Within optPBE-vdW, Te substituting for As (4-fold site) in Ca2AgCu4As3 (space group C222) (1 in 9) is found to have a density of states within about 0.4 eV of the Fermi level of 0.299 states/eV per atom. A neutral arsenic vacancy defect (site 2 of 2) in Y₄As₃Te (space group P6₃/mmc) (48-atom cell) was studied in r²SCAN-L, where its density of states within about 0.4 eV of the Fermi level equals 0.318 states/eV per atom. Ag substituting for Au in Pd2NiAu (space group P4/mmm) (25% Ag) was studied in HSE06, where its density of states within about 0.4 eV of the Fermi level equals 0.316 states/eV per atom, its spin polarisation near the Fermi level equals -39.29 %, its net spin moment of the cell equals 6.973 μB and its largest spin moment on one atom equals 1.466 μB. Within r2SCAN, a neutral Cr vacancy (14-fold site) in V2Cr3 (space group I4/mmm) (25-atom cell) is found to have a density of states within about 0.4 eV of the Fermi level of 0.874 states/eV per atom. Within MN15-L, molybdenum diphosphide (space group Cmc2₁) is found to have a density of states within about 0.4 eV of the Fermi level of 0.161 states/eV per atom. A neutral yttrium antisite on the aluminum site (14-fold site) in LaY₄Al₅ (space group P4/mmm) (40-atom cell) was studied in PBEsol, where its density of states within about 0.4 eV of the Fermi level equals 0.607 states/eV per atom. A neutral silicon vacancy defect in CoAlSi (space group F4̄3m) (24-atom cell) was studied in rev-vdW-DF2, where its density of states within about 0.4 eV of the Fermi level equals 0.617 states/eV per atom. Ti₃Rh₂Cu₂Al (space group Pmm2) was studied in LDA, where its density of states within about 0.4 eV of the Fermi level equals 0.903 states/eV per atom.